Task: estimate the r²SCAN result for S on the Ni sublattice at the coincidence-matched interface of Si-terminated NiSi2(111) and N-terminated TiN(111) (substitutional solute on the Ni sublattice at 2.0 Å from the interfacial plane, 0.88 nm² per solute, 7:12 supercell matching, rotation 10.9°, in-plane strain in TiN of -2.8% and -2.8%) (remark: not checked against measurements; an idealized interface, with no sites tried inside the TiN).
Answer: segregation energy E_seg (zero: solute substituting in bulk NiSi2, negative: bound) -2.49 eV